Computed values

crystal	symmetry	system	functional	remark	result
ordered ScTe0.5Se0.5	P-6m2, no. 187	-	r2SCAN+SOC	doubtful: it includes the strain energy of another functional's geometry	ΔEf -1.56 eV atom⁻¹
zinc-blende HgSe	F-43m	Li substituting for Hg, 6.25% Li	r²SCAN	-	unit-cell parameter a 6.153 Å; mean dopant–neighbour distance over the 4 closest atoms 2.534 Å; change in average atomic volume -1.879 %
Ag6Ga4Al2Se9S3	P1	-	PET-OMat-S+D3(BJ) (machine-learned potential)	-	volume per atom 23.4 Å^3/atom
Ca3Pd4Bi2	C2/m, no. 12	-	r²SCAN	-	density of states within about 0.2 eV of the Fermi energy 0.284 states/eV per atom
AgBiW2O8	C2/m	neutral H interstitial, 24-atom cell, from the pure elements	GGA-PBEsol	-	defect formation enthalpy ΔHf 0.48 eV
ruthenium dinitride (RuN2)	Pnnm, no. 58	bismuth-for-ruthenium substitution, 1 out of 8	HSE	-	density of states within about 0.4 eV of the Fermi energy 0.215 states/eV per atom
ordered W0.5Mo1.5N	P-4m2, no. 115	neutral tungsten-site vacancy, 24-atom cell, chemical potentials of the pure elements	GGA-PBEsol	-	defect formation enthalpy ΔHf 1.17 eV
nickel germanide (NiGe)	P4/nmm, no. 129	iron-for-nickel substitution, 1 out of 16	HSE	-	energy of substitution 1.74 eV
Sc2In3	P4/m, no. 83	(100)-oriented surface, 3.5 Å thick film	HSE	-	computed bandgap 0.00 eV
Ba4Au3Al	Pmm2, no. 25	neutral barium-site vacancy (site 3 of 4), 32-atom cell, chemical potentials of the pure elements	GGA-PBEsol	-	defect formation enthalpy ΔHf 1.76 eV
PtPbBi6I12	R-3, no. 148	chlorine-for-iodine substitution (2-fold site), 1 out of 24	GW (G0W0 from r2SCAN)	-	computed largest Eg near the Fermi energy 1.950 eV; computed highest occupied to lowest unoccupied eigenvalue gap 1.950 eV
CoPt3	Pm-3m	Bi substituting for Pt, 1 in 24	GGA-PBEsol	-	density of states within about 0.4 eV of the Fermi energy 1.298 states/eV per atom; spin polarization near the Fermi level -48.01 %; cell spin magnetic moment 21.6 μ_B; largest on-site spin moment 1.927 μ_B
CdFeGe2O6	C2/c, no. 15	-	r²SCAN	-	ΔEf -1.66 eV atom⁻¹
Bi2AsS	R-3m, no. 166	(11-20)-oriented surface, 4.0 Å thick film	TM	-	work function Φ 4.06 eV
Cu2AsCl	P3m1, no. 156	(11-20)-oriented surface, 5.0 Å thick film	GGA-PBEsol	-	ionization energy 4.90 eV
TaCo3	I4/mmm, no. 139	-	r²SCAN	-	density of states within about 0.4 eV of the Fermi energy 0.863 states/eV per atom; spin polarization near the Fermi level -65.10 %; largest on-site spin moment 1.258 μ_B
MgCd2S3	Cmc21, no. 36	(100)-oriented surface, 6.1 Å thick film	PET-OMAD-S+D3(BJ) (machine-learned potential)	-	specific surface energy 0.66 J m-2
Hf2ZrNbS8	P3m1, no. 156	bromine-for-sulfur substitution (site 1 of 8), 1 out of 32	r2SCAN+D3(BJ)	-	density of states within about 0.4 eV of the Fermi energy 0.296 states/eV per atom
ScAgCr2O8	I-4m2	neutral O vacancy (2-fold site), 36-atom cell	r²SCAN	-	cell spin magnetic moment 2 μ_B; largest on-site spin moment 1.039 μ_B
ordered Ga0.2Al0.8As0.6Sb0.4	I-4m2, no. 119	(100)-oriented surface, 8.3 Å thick film	HISS	-	computed bandgap 1.66 eV
Ba3Mn3Zn3Se8S	Cm, no. 8	large pair separation	HSE	not the ground state	unit-cell parameter a 14.03 Å; b-axis lattice constant 12.36 Å; unit-cell edge length c 10.38 Å; closest separation of the S atom pair 4.768 Å
BaCuMnSe3	Cmcm	neutral Mn interstitial, 36-atom cell	HSE	-	cell spin magnetic moment 31 μ_B; largest on-site spin moment 4.362 μ_B
Sc3CoZn2	P4/mmm	(110) surface, 4.5 Å film	SevenNet-0 (machine-learned potential)	-	specific surface energy 1.11 J m-2
Na2ThF6	P-31m, no. 162	-	HSE	-	computed largest Eg near the Fermi energy 9.052 eV; computed highest occupied to lowest unoccupied eigenvalue gap 9.052 eV